DFT results

## Ba₂CrTaSO₅ [#107]
WC results
remark: not the ground state
magnetic moment: 0.3 μB per atom

## ReIr₅ [#65], +3% biaxial strain in the (001) plane
r²SCAN results
lowest optical phonon at the zone centre (negative if imaginary): 63.35 cm⁻¹

## TiWCoCu [#47], +1% uniaxial strain along [001]
PBEsol results
density of states within about 0.2 eV of the Fermi level: 0.877 states/eV per atom
mean Fermi velocity: 3.817 10⁵ m/s
energy relative to the unstrained cell: 0.471 meV/atom
uniaxial stress, positive in tension: 1.466 GPa

## Ge₅Si [#44]
HSE06 results
calculated band gap: 1.0 eV